* monoclinic HfO2 (P21/c), Si on Hf's site next to interstitial H, charge +1, C1 symmetry, local vibrational mode: the 2nd highest of 6, a bend or wag of H across its bond to O: r2SCAN Δω_harm (¹⁶O → ¹⁸O at an O site 0.99 Å from the defect H) -1.8 cm⁻¹